Calculated properties

Crystal	Symmetry	System	Method	Remark	Result
Ga-Zn-O in the amorphous phase (Ga:Zn at. ratio 2:1)	-	Ga atom (neighbours O at 1.81, 1.82, 1.84 and 1.87 Å; nearest metal Ga at 3.04 Å; 6.08 Å from the defect) at an O vacancy holding one H (charge 0; as H on metal; the missing O was bonded to 3 Ga; nearest metals Ga at 1.5 Å, Ga at 2.0 Å, Ga at 2.7 Å, Zn at 2.8 Å and Zn at 3.4 Å)	HSE06 on r2SCAN geometries	a learned potential made the glass; this form is never the stable one in HSE06	atomic s spin population ρs in the PAW sphere 0.004 electrons; on-site p spin magnetisation within the PAW radius 0.004 electrons; d spin density integrated over the atom's PAW sphere 0.001 electrons
the reaction C2H4* → 2 CH2* on Cu(111)	-	-	harmonic transition-state theory on RPBE//rev-vdW-DF2	the saddle has no imaginary mode on a rigid slab	lg(k_rev/s⁻¹) at 300 °C, site-normalised, unit coverages 11.5; reactive sticking coefficient at 300 °C (log10) -21.7
gaseous CrBr2	-	name: chromium dibromide	B2GP-PLYP-D3(BJ)//ωB97X-D3(BJ)	not checked against measurements	vertical ionization energy 9.95 eV; EA_v 2.45 eV; electron affinity (adiabatic) 2.80 eV; anion vertical detachment energy 2.91 eV
amorphous In-Ga-Zn-O (In:Ga:Zn = 1:3:6)	-	Zn atom (bonded to 4 O; 3.78 Å from the defect) at an O vacancy holding two H (charge 0; as two H on metals; the missing O was bonded to 1 Ga and 3 Zn; nearest metals Ga at 1.9 Å, Zn at 2.0 Å, Zn at 2.0 Å, Zn at 2.3 Å and Ga at 3.4 Å)	HSE06 on r2SCAN geometries	such values missed their lab check; a learned potential made the glass; the sign means little, as η is near 1	⁶⁷Zn quadrupole coupling C_Q (eQV_zz/h) -8.8 MHz
antiparallel bilayer SnSe2 sliding from AbC AcB to AbC BaC stacking	-	registry given bottom first, anions in caps	r2SCAN+rVV10	-	lattice constant set equal to that of the freestanding monolayer 3.816 Å
antipolar orthorhombic (Pbca) HfO2 with Se on 6.25% of the anion sites	-	Hf32O60Se4 supercell, zero stress	r2SCAN+rVV10	not checked against measurements	energy relative to the polar orthorhombic Pca2_1 phase -19.4 meV per formula unit
a free-standing (001) film of 6 cation layers cut from monoclinic (P21/c) Hf0.5Zr0.5O2	-	Hf and Zr in alternate planes, with 1 NH3 taken up on each face per 27 Å² cell	r2SCAN+rVV10	not checked against measurements; sensitive to the arrangement of H	effective coordination number (ECoN) of cation layer 1 from the higher-vacuum-level surface 6.2; effective coordination number (ECoN) of cation layer 2 from the higher-vacuum-level surface 6.6; effective coordination number (ECoN) of cation layer 3 from the higher-vacuum-level surface 6.7; effective coordination number (ECoN) of cation layer 4 from the higher-vacuum-level surface 6.7; effective coordination number (ECoN) of cation layer 5 from the higher-vacuum-level surface 6.6; effective coordination number (ECoN) of cation layer 6 from the higher-vacuum-level surface 6.2
Ga-Zn-O in the amorphous phase (Ga:Zn at. ratio 1:1)	-	Ga atom (bonded to 4 O at 1.82 to 1.89 Å) (the 2nd highest in coupling of 3 such), defect-free, melt-quenched sample 1	HSE06 on r2SCAN geometries	such values missed their lab check; a learned potential made the glass	⁷¹Ga quadrupolar coupling constant C_Q -16.0 MHz
reaction of Mo(C6H6)2 gas with 3 (CH3)3CNH2 gas to form solid molybdenum, 3 CH3CN(g) and 9 C2H4(g)	-	-	CCSD(T) with measured sublimation enthalpies	-	ΔH_298K for the reaction 7.58 eV
an extra Pb atom in hydrogenated amorphous silicon carbonitride (SiCN:H) with 39% H	-	charge 0, mean over cells' lowest sites	PBEsol on r2SCAN geometries	not checked against measurements; the glass is a bond-switching model	solution energy referenced to bulk Pb 1.41 eV; solution energy with a gas-phase Pb atom as reference -1.94 eV
gas-phase reaction CF2O → CFO + F	-	-	ωB97M(2)//PBE0-D3(BJ)	-	reaction enthalpy ΔrH at T = 298 K 504.7 kJ/mol
an adlayer of CO on Rh(111)	-	1.01 nm² cell	rev-vdW-DF2	-	average adsorption energy per adsorbate at a coverage of 12.9 nm⁻² (negative if bound) -1.78 eV; average adsorption energy per adsorbate at a coverage of 15.9 nm⁻² (negative if bound) -1.42 eV
α-quartz SiO2	No. 154	carbon–sodium complex (C_{Si}–Na_{i}), charge +1, atom: Na with 6 O at 2.18 to 2.49 Å and 1 C at 2.72 Å, part of the defect	DFT-r2SCAN	-	ground-state q_Bader(Na) 0.88 e
Si(111), with one H on each top Si atom	-	etch step (*Si)3SiH + CF2(g) → (*Si)2SiH-CF2-*Si (CF2 inserting into the Si-Si back bond), 1.15 nm² cell	ωB97M-V//r2SCAN+rVV10 with a CCSD(T) cluster correction	not checked against measurements	reactant adsorption energy before reaction (negative means binding) -0.11 eV; E(product) − E(separated reactants) -0.99 eV
4H-SiC	-	boron at an interstitial site, total magnetic moment 1 μB for q = 0 and 0 μB for q = -1	DFT-r2SCAN	one charge is never the lowest (negative U); such barriers missed their lab check, and real ones can be far lower	classical thermal barrier for electron capture from the 1D configuration-coordinate model, starting charge state 0 0.01 eV; Marcus barrier for conduction-band electron capture by the 0 charge state 0.00 eV; classical hole trapping barrier from configuration-coordinate potential energy curves, defect charge -1 before capture 2.25 eV; Marcus barrier for hole capture in charge state -1 0.44 eV
gas-phase reaction Mo(OMe)5 → MoH(OMe)4 + HCHO	-	-	transition-state theory on r2SCAN-D4//PBE0-D3(BJ)	not checked against measurements; the saddle lies below the separated products	base-10 logarithm of the high-pressure limiting rate constant (in s⁻¹) at 200 °C -7.9; base-10 logarithm of the high-pressure limiting rate constant (in s⁻¹) at 300 °C -4.2; base-10 logarithm of the high-pressure limiting rate constant (in s⁻¹) at 400 °C -1.6
HfCp2Me2 adsorbed on bare Cu2O(111)	-	associative (non-dissociative) adsorption at 0.81 nm⁻²	HSE06-D3//r2SCAN+rVV10	not checked against measurements; the surface is metastable, as it has a lower form; at best metastable, as a reacted form is lower in r2SCAN+rVV10	electronic adsorption energy ΔE_ads, exothermic negative -2.13 eV
the aqueous cleavage of the Si-O bond of Si(OH)3-OSi(OH)3 (a cluster model of SiO2) by water (helped by acetic acid)	-	3 further explicit waters, etchant at 1 mol/L, associative path	PBE0-D3(BJ)/SMD//B3LYP-D4	this method missed its lab check; in ωB97M-V/SMD it lies below a neighboring minimum, so is no barrier from that side	free energy at 25 °C of the third activated complex (cleavage of the Si-O bond) with the separated reactants taken as zero 71.7 kJ/mol
antiferrodistortive SrTiO3	-	vacancy–vacancy complex (V_{O}–V_{Ti}), charge -1, spin 1/2, on the O site with 4 Sr and 2 Ti at a mean 2.49 Å, about C1 symmetry, nucleus: O with 2 Ti at 1.89 to 2.05 Å and 2 Sr at 2.73 Å, 5.04 Å from the atom with the most spin	PBEsol on HSE06 geometries	this charge is never the stable one; some of the distortion may be the host's own	isotropic ¹⁷O hyperfine constant A_iso -3.56 MHz; ¹⁷O anisotropic HFCC A_aniso (A∥ = A_iso + 2A_aniso) -6.52 MHz; quadrupolar coupling constant χ of oxygen-17 -0.85 MHz; N↑ − N↓ in the atom's Voronoi cell 0.042 electrons
amorphous In-Ga-Zn oxide (In:Ga:Zn = 10:1:1)	-	O atom (bonded to 3 In and 1 Ga; 2.75 Å from the defect) at an O vacancy holding two H (charge +2; as one H on metal and a hydroxyl; the missing O was bonded to 2 In, 1 Ga and 1 Zn; nearest metals In at 2.1 Å, Zn at 2.2 Å, In at 2.2 Å, Ga at 2.4 Å and Ga at 3.7 Å)	HSE06 on r2SCAN geometries	such values missed their lab check; a learned potential made the glass; the sign means little, as η is near 1	¹⁷O quadrupolar coupling constant C_Q -2.70 MHz
hydroxylated α-Al2O3(0001) surface with 15.3 bridging OH groups per nm²	-	surface O atom (bonded to 2 Al, and to Zr of the adsorbate; accepting an H bond from O; level with the adsorbate-free surface's top heavy atom) beside the adsorbed product of the step O-H* + Zr(NMe2)4 → O-Zr(NMe2)3* + HNMe2, areal coverage of 0.73 per square nanometer	r2SCAN on r2SCAN+rVV10 geometries	the product may have lower forms	ground-state partial charge on O from Bader analysis -1.52 e; final-state Bader charge of O, including the core-hole charge -0.89 e
In-Zn-O in the amorphous phase (In:Zn at. ratio 1:3)	-	O atom (neighbours Zn at 1.97 Å (which has 4 O), Zn at 1.99 Å (4 O), Zn at 1.99 Å (4 O), In at 2.16 Å (5 O)), non-defective cell, melt-quench realization 1, spectrum broadened by 1 eV, photon energies calibrated using the experimental ZnO peak	r2SCAN with half a core hole	such values missed their lab check; a learned potential made the glass	X-ray absorption peak energy Ep (O K edge, 5th of 5 peaks) 546.2 eV
the reaction CH2CH2I* → C2H4* + I* on Ir(111)	-	-	optB88-vdW//rev-vdW-DF2	not checked against measurements	surface reaction energy ΔE, each adsorbate in its own cell -1.37 eV
bare wurtzite ZnO(10-10)	-	ordered monolayer of the thiol C8H18S (R-SH → RS* + H*, R = octyl, H* on a surface anion), molecules packed at 4.47 per nm², 3 to a cell	rev-vdW-DF2	-	number of gauche dihedrals in the tail chains 0 per cell; avg. no. of bonds to substrate 1.33 per molecule; mean molecule–substrate sulfur–zinc bond distance 2.33 Å
the gas-phase reaction MnCp2 → MnCp + Cp	-	-	r2SCAN-D4//PBE0-D3(BJ)	not checked against measurements; a ground state's spin is unsure	bond dissociation enthalpy at 298 K 269.9 kJ/mol
second transition state in the aqueous cleavage of the Si-N bond of Si(NH2)(OH)2-NH2 (a cluster model of silicon nitride) by F⁻	-	3 further explicit waters, etchant at 1 mol/L, associative path; at this point: H transfer	B3LYP-D4/C-PCM	-	internuclear distance of the scissile Si–N bond to the leaving group 1.871 Å; imaginary frequency magnitude 1031 cm⁻¹
a-HfO2 slab with 6.7 surface OH per nm²	-	reaction O-[C4H12NSi]* + Hf(NMe2)4 → O-Hf(NMe2)3* + [C4H12NSi]NMe2 (Hf(NMe2)4 = tetrakis(dimethylamido)hafnium) at a full inhibitor layer of bis(dimethylamino)dimethylsilane (bound by SiMe2(NMe2)2 + H* → SiC4H12N* + C2H7N; 1.7 per nm²), 1.19 nm² supercell	ωB97M-V//r2SCAN+rVV10	not checked against measurements; a higher saddle may lie on the way; an unconfirmed saddle; one patch of a glass that a learned potential made; other bonds change too	transition-state energy relative to the separated reactants 0.62 eV; energy barrier with respect to the adsorbed state 1.66 eV
the gas-phase oxidative addition NiCl2 + H2O → NiH(OH)Cl2	-	-	PW6B95-D3(BJ)//ωB97X-D3(BJ)	the same calculation in ωB97M-V missed its lab check on activation energies	ΔH‡(298 K) relative to separated reactants on the triplet surface 296.1 kJ/mol
MnP-type NiSi	-	substitutional nitrogen impurity at the silicon site	RPBE	not checked against measurements	algebraically smallest eigenvalue of Pij, the elastic dipole tensor (positive if the crystal expands) -6.0 eV; intermediate eigenvalue of the elastic dipole tensor (positive for lattice expansion) -5.2 eV; P1 (elastic dipole principal values ordered P1 ≥ P2 ≥ P3, positive for dilatation of the crystal) -0.5 eV
gas-phase dissociative ionization e⁻ + Ta(vinyl)F4 → Ta(vinyl)F3⁺ + F + 2 e⁻	-	-	ωB97M-V//ωB97X-D3(BJ)	not checked against measurements	thermochemical threshold at 0 K 12.98 eV
zircon-type ZrSiO4	-	substitutional indium impurity at the zirconium site, optimal growth conditions for doping, In at -2.98 eV and Zr at -9.17 eV on a chemical-potential scale where the pure elements are 0	r2SCAN with HSE06 band edges	not checked against measurements	defect formation energy of the +1 charge state for EF at the valence band edge 2.61 eV; defect formation energy of the -1 charge state for EF at the valence band edge 3.40 eV; defect formation energy with EF halfway between the VBM and CBM 0.18 eV
gas-phase dissociative ionization e⁻ + HfCl3(NHtBu) → HfCl2(NHtBu)⁺ (rearranged) + Cl + 2 e⁻	-	-	PBE0-D3(BJ)//ωB97X-D3(BJ)	not checked against measurements	thermochemical threshold at 0 K 11.63 eV